Calculated properties

CoNi<sub>4</sub>Zn<sub>2</sub>Al<sub>3</sub> (space group P4/mmm) (spin polarization neglected) was studied in r2SCAN, where its ρ equals 7.25 g/cm³, its E<sub>coh</sub> equals 4.18 eV per atom and its electronic density of states at the Fermi level N(E<sub>F</sub>) equals 0.46 per eV per atom.
Pu<sub>3</sub>Ga<sub>4</sub>Al<sub>5</sub> (space group P4/mmm) was studied in r2SCAN, where its net magnetic moment μ equals 0.00 Bohr magnetons per atom.
Within spin-polarised G0W0 from r2SCAN (with PBEsol+U's spin-orbit coupling added), 3R-silver chromium dioxide (start: r²SCAN) is found to have a r2SCAN+G0W0 band gap with SOC of 2.38 eV, a CBM exchange splitting Δ<sub>ex</sub> (G₀W₀/r²SCAN + SOC) of 0.00 eV and an E(lowest empty d) − E<sub>CBM</sub> (G₀W₀/r²SCAN + SOC) of 0.00 eV.
VCoB5 (space group P-3m1) was studied in r2SCAN, where its G-modulus equals 144 GPa and its elastic modulus equals 367 GPa.
Within r2SCAN, BaRhTeF (space group P4/nmm) is found to have a net magnetic moment μ of 0.00 Bohr magnetons per atom.
Within r2SCAN, PrBi<sub>2</sub> (space group Cmce) is found to have a ρ of 9.47 g/cm³, an E<sub>hull</sub> (compound itself excluded from the hull) of 29 meV per atom and an electronic density of states at the Fermi level N(E<sub>F</sub>) of 0.28 per eV per atom.
Measurements on FeF3 (R-3c) find a density of 3.52 g/cm³ (293 K). Within r2SCAN+U, ferric fluoride (FeF<sub>3</sub>) (space group P6<sub>3</sub>/mmc) is found to have a ρ of 3.25 g/cm³ and an E<sub>hull</sub> (compound itself excluded from the hull) of 152 meV per atom.
Within r2SCAN, Y<sub>2</sub>RhSi<sub>2</sub> (space group C2/m) is found to have a largest local moment of 0.17 μB, a magnetic polarization J of 0.07 T, an unsigned degree of spin polarisation at E<sub>F</sub> of 28 % and a magnetic energy difference ΔE = E<sub>other</sub> − E<sub>FM</sub> (lowest-energy other order) of 12 meV per magnetic atom.